Computed values

[r2SCAN] AuBaSi (520) [P213, #198]: vacuum work function = 3.02 eV
[r2SCAN] MoPd7 [I4/mmm], (112) surface: vacuum work function = 4.78 eV
[r2SCAN] Mo4Nb (02-21) [R-3m, #166]: vacuum work function = 3.86 eV
[r2SCAN] kappa-phase CoHf9Mo4 (0001), without spin polarization: vacuum work function = 3.18 eV
[r2SCAN+rVV10] In4S [I4/m], (301) surface: vacuum work function = 3.98 eV
[r2SCAN] Cu3TiZn (110) [Cmcm, #63]: vacuum work function = 4.04 eV
[r2SCAN] S2Sc4Si (011) [Cmcm, #63]: vacuum work function = 2.73 eV
[r2SCAN] HfMoN2 (012) [Pnma, #62]: vacuum work function = 3.22 eV
[PBEsol] CaCu2Si2 [I4/mmm], (102) surface: vacuum work function = 3.61 eV
[r2SCAN] Al2BaMg5 (103) [Immm, #71]: vacuum work function = 3.68 eV
[r2SCAN] CuSb2Sm (201) [P4/nmm, #129]: vacuum work function = 4.25 eV
[r2SCAN] N10ScTi9 (-121) [P-1, #2]: vacuum work function = 2.65 eV
[r2SCAN+rVV10] Y2Ge [Pnma], (201) surface: vacuum work function = 3.42 eV
[r2SCAN+rVV10] Bi3OsTh4 (121) [P2/c, #13]: vacuum work function = 3.77 eV
[r2SCAN] Au2Cd3In (110) [Pmc21, #26]: vacuum work function = 3.93 eV
[r2SCAN] N5TaTi4 (001) [I4/m, #87]: vacuum work function = 2.78 eV
[r2SCAN] HoRuSi2 [P21/m], (111) surface: vacuum work function = 4.29 eV
[r2SCAN] Co2Fe8Ga (10-1) [C2/m, #12]: vacuum work function = 4.51 eV
[r2SCAN] HgInNa (101) [Pnma, #62]: vacuum work function = 3.22 eV
[r2SCAN] Al4Nb2Y (103) [I4/mmm, #139]: vacuum work function = 3.71 eV
[r2SCAN] SbSc5Se4 (011) [Immm, #71]: vacuum work function = 2.58 eV
[r2SCAN] MnAu3Al [P21/m], (20-1) surface: vacuum work function = 4.80 eV
[r2SCAN] Zr3SnC [Cmcm], (150) surface: vacuum work function = 3.51 eV
[r2SCAN] HfReTa (121) [Imma, #74]: vacuum work function = 4.12 eV